Calculated properties

AuSbO2 in R-3m, -3% biaxial strain in the (0001) plane, other dimensions held by r2SCAN meta-GGA => energy relative to the unstrained cell 22.84 meV/atom, mean in-plane stress, positive in tension -7.235 GPa
La2TaNbO8 in C2, -1.6% biaxial strain in the (100) plane by SevenNet-l3i5 (machine-learned potential) => energy relative to the unstrained cell 3.714 meV/atom, mean in-plane stress, positive in tension -2.761 GPa
CrNa2O4 in R-3, +0.5% biaxial strain in the (0001) plane by PET-OMat-S (machine-learned potential) => energy relative to the unstrained cell 0.085 meV/atom, mean in-plane stress, positive in tension 0.176 GPa
α-B2O3, -3% uniaxial strain along [0001] by MACE-MPA-0 (machine-learned potential) => energy relative to the unstrained cell 0.716 meV/atom, uniaxial stress, positive in tension -0.777 GPa
Sn2MgSrSe4 in Cmmm, +3% biaxial strain in the (100) plane, other dimensions held by PET-OMAD-S (machine-learned potential) => energy relative to the unstrained cell 16.69 meV/atom, mean in-plane stress, positive in tension 3.208 GPa
Sc2Se3 in Fddd, -2% biaxial strain in the (001) plane by DFT (PBEsol) => energy relative to the unstrained cell 7.313 meV/atom, mean in-plane stress, positive in tension -2.427 GPa
Ga3Al3Rh4Ir2 in Pmmm, +1.6% uniaxial strain along [100] by DFT (PBEsol) => energy relative to the unstrained cell 1.554 meV/atom, uniaxial stress, positive in tension 1.874 GPa
moganite (SiO2) in C2/c, +0.8% biaxial strain in the (010) plane by DFT (PBEsol) => energy relative to the unstrained cell 0.001 meV/atom, mean in-plane stress, positive in tension 0.547 GPa
Au2Ag5 in I4/mmm, -2% biaxial strain in the (100) plane by DFT (PBEsol) (remark: doubtful) => energy relative to the unstrained cell 9.351 meV/atom
Al5Cr2V2 in Immm, +2% biaxial strain in the (001) plane by PET-OMat-S (machine-learned potential) => energy relative to the unstrained cell 7.526 meV/atom, mean in-plane stress, positive in tension 3.855 GPa
GaTlF6 in R-3, +1.5% biaxial strain in the (0001) plane by r2SCAN meta-GGA => energy relative to the unstrained cell -0.011 meV/atom, mean in-plane stress, positive in tension 0.477 GPa
TiO2(B), +2.25% shear strain between [001] and [010] by Buckingham (force field) => energy relative to the unstrained cell 0.673 meV/atom, shear stress 0.806 GPa